Relaxed structures from a DFT study of SiH2(NHtBu)2 adsorbed on bare wurtzite ZnO(10-10)

They can include metastable forms and reference structures, such as a clean host or a free molecule. Learned potentials proposed many of the starting structures, and made any amorphous part.

A slab (C8H22N2O88SiZn88), relaxed in r2SCAN+rVV10 with the first 88 atoms held:
209
Lattice="14.2002 0 0 -4.99 12.9838 0 0 0 33" pbc="T T F"
O 3.46 1.016 5
O 9.461 2.196 5
O 1.262 3.377 5
O 7.263 4.557 5
O -0.936 5.737 5
O 5.065 6.918 5
O 11.066 8.098 5
O 2.867 9.278 5
O 8.868 10.459 5
O 0.668 11.639 5
O 6.67 12.819 5
Zn 12.986 1.065 5.344
Zn 4.787 2.246 5.344
Zn 10.788 3.426 5.344
Zn 2.588 4.606 5.344
Zn 8.589 5.787 5.344
Zn 0.39 6.967 5.344
Zn 6.391 8.148 5.344
Zn -1.808 9.328 5.344
Zn 4.193 10.508 5.344
Zn -4.006 11.688 5.344
Zn 1.995 12.869 5.344
Zn 10.117 0.603 5.815
Zn 1.917 1.783 5.815
Zn 7.918 2.964 5.815
Zn -0.281 4.144 5.815
Zn 5.72 5.324 5.815
Zn -2.479 6.505 5.815
Zn 3.522 7.685 5.815
Zn 9.523 8.865 5.815
Zn 1.324 10.046 5.815
Zn 7.325 11.226 5.815
Zn -0.875 12.406 5.815
O 0.483 0.443 5.964
O 6.484 1.623 5.964
O 12.485 2.803 5.964
O 4.286 3.984 5.964
O 10.287 5.164 5.964
O 2.088 6.344 5.964
O 8.089 7.525 5.964
O -0.11 8.705 5.964
O 5.891 9.885 5.964
O -2.308 11.066 5.964
O 3.693 12.246 5.964
O 10.58 1.04 7.765
O 2.381 2.22 7.765
O 8.382 3.401 7.765
O 0.182 4.581 7.765
O 6.184 5.761 7.765
O -2.016 6.942 7.765
O 3.985 8.122 7.765
O 9.986 9.303 7.765
O 1.787 10.483 7.765
O 7.788 11.663 7.765
O -0.411 12.844 7.765
Zn 0.013 0.011 7.878
Zn 6.014 1.191 7.878
Zn 12.015 2.372 7.878
Zn 3.816 3.552 7.878
Zn 9.817 4.732 7.878
Zn 1.617 5.912 7.878
Zn 7.619 7.093 7.878
Zn -0.581 8.273 7.878
Zn 5.42 9.454 7.878
Zn -2.779 10.634 7.878
Zn 3.222 11.814 7.878
Zn 3.03 0.621 8.675
Zn 9.03 1.801 8.675
Zn 0.831 2.982 8.675
Zn 6.832 4.162 8.675
Zn -1.367 5.343 8.675
Zn 4.634 6.523 8.675
Zn 10.635 7.703 8.675
Zn 2.436 8.883 8.675
Zn 8.437 10.064 8.675
Zn 0.238 11.244 8.675
Zn 6.239 12.425 8.675
O 7.588 0.453 8.758
O -0.611 1.634 8.758
O 5.39 2.814 8.758
O 11.391 3.994 8.758
O 3.191 5.175 8.758
O 9.192 6.355 8.758
O 0.993 7.535 8.758
O 6.994 8.716 8.758
O -1.205 9.896 8.758
O 4.796 11.076 8.758
O -3.403 12.257 8.758
O 0.704 11.68 10.539
Zn 7.135 0.04 10.642
O 3.49 1.028 10.565
Zn 13.147 1.2 10.649
O 9.49 2.218 10.56
Zn 4.923 2.389 10.641
O 1.29 3.396 10.566
Zn 10.943 3.558 10.64
O 7.283 4.589 10.558
Zn 2.732 4.748 10.638
O -0.926 5.777 10.57
Zn 8.736 5.928 10.638
O 5.072 6.953 10.566
Zn 0.525 7.112 10.629
O -3.11 8.12 10.552
Zn 6.529 8.29 10.638
O 2.863 9.319 10.572
Zn -1.686 9.466 10.609
O 8.905 10.471 10.564
Zn 4.33 10.642 10.638
Zn -3.861 11.824 10.637
O 6.706 12.843 10.558
Zn 10.117 0.593 11.436
Zn 7.92 2.97 11.437
Zn -0.289 4.149 11.433
Zn 5.712 5.331 11.44
Zn 3.499 7.702 11.45
Zn 7.328 11.216 11.432
O 6.481 1.641 11.546
Zn 1.924 1.772 11.45
O 10.286 5.157 11.531
O 2.075 6.353 11.54
Zn 11.689 6.516 11.483
O 8.077 7.528 11.534
O -0.121 8.741 11.523
Zn 9.531 8.837 11.473
Zn 1.31 10.101 11.493
O 3.69 12.244 11.549
Zn -0.841 12.395 11.472
O 0.493 0.431 11.572
O 12.493 2.8 11.554
O 4.278 3.993 11.558
O 5.884 9.89 11.555
O -2.295 11.06 11.555
O 10.589 1.031 13.349
O 8.401 3.422 13.347
O 10.011 9.305 13.345
O -0.411 12.784 13.35
O 2.385 2.199 13.372
O 0.186 4.574 13.353
O 6.199 5.77 13.353
O -2.016 6.978 13.366
O 3.951 8.126 13.374
Zn -0.56 8.279 13.364
O 1.693 10.497 13.393
Zn -2.794 10.673 13.42
O 7.787 11.655 13.353
Zn 5.984 1.187 13.482
Zn 12.024 2.372 13.505
Zn 3.808 3.558 13.507
Zn 9.844 4.774 13.482
Zn 1.63 5.908 13.47
Zn 7.672 7.095 13.481
Zn 5.42 9.44 13.501
Zn 3.201 11.793 13.484
Zn -4.959 12.978 13.525
Zn 8.883 1.669 13.934
Zn 6.689 4.016 13.948
Zn 8.295 9.899 13.919
Zn 2.918 0.464 13.999
Zn 0.679 2.832 13.963
Zn -1.512 5.234 13.954
Zn 4.5 6.388 13.96
Zn 2.281 8.801 14.036
Zn 6.074 12.265 13.954
O 7.56 0.434 14.26
O 13.565 1.592 14.326
O 5.36 2.792 14.307
O 11.381 3.979 14.307
O 3.164 5.165 14.324
O 9.235 6.381 14.27
O 0.941 7.51 14.262
O 6.971 8.678 14.312
O 4.748 11.034 14.311
Zn 10.607 7.675 14.356
O -3.408 12.209 14.363
O -1.283 9.824 14.479
Zn 0.397 11.432 14.558
H 0.188 7.908 15.899
N -3.053 8.592 16.128
H 10.473 9.363 16.106
Si -1.462 9.477 16.091
H 0.488 11.711 16.062
H 10.961 5.846 16.277
H 8.859 7.179 16.375
H 2.49 8.076 16.365
H 2.187 9.859 16.377
N -0.171 8.531 16.634
H -1.704 10.678 16.904
C 2.227 8.945 16.982
H -1.749 6.444 17.067
C 11.365 6.361 17.154
C 9.213 7.637 17.302
C 10.736 7.741 17.317
H 8.753 8.625 17.41
C 0.872 8.7 17.668
H 3.026 9.075 17.714
H 1.161 6.556 17.817
H 11.14 5.743 18.025
H 0.54 10.812 18.028
H 8.876 7.023 18.14
C 0.964 7.404 18.478
C -3.014 8.385 18.627
C 0.567 9.877 18.587
H -1.927 8.411 18.697
H -3.396 9.404 18.718
H 0.029 7.212 19.008
H -0.387 9.748 19.101
H 1.771 7.459 19.212
H 1.346 9.952 19.348
H 10.809 7.805 19.471

The free adsorbate (C8H22N2Si), relaxed in r2SCAN+rVV10:
33
C8H22N2Si
Si -0.002 0.004 0.59
H 0.637 -0.99 1.5
H -0.648 1.011 1.481
C -2.786 -2.36 -1.257
C -1.812 -2.101 -0.111
C -0.863 -3.293 0.027
C -2.595 -1.909 1.193
N -1.036 -0.892 -0.445
H -3.367 -3.264 -1.071
H -3.483 -1.526 -1.367
H -2.244 -2.488 -2.197
H -0.137 -3.123 0.824
H -1.419 -4.203 0.264
H -0.316 -3.449 -0.904
H -3.183 -2.798 1.433
H -3.271 -1.057 1.11
H -1.914 -1.724 2.027
H -1.463 -0.353 -1.184
C 0.863 3.293 -0.011
C 1.813 2.099 -0.127
C 2.586 1.926 1.185
C 2.795 2.343 -1.269
N 1.039 0.886 -0.45
H 0.323 3.436 -0.949
H 0.132 3.134 0.782
H 1.418 4.206 0.217
H 1.899 1.752 2.017
H 3.263 1.072 1.119
H 3.173 2.817 1.418
H 2.26 2.457 -2.214
H 3.493 1.507 -1.363
H 3.375 3.249 -1.091
H 1.472 0.336 -1.178
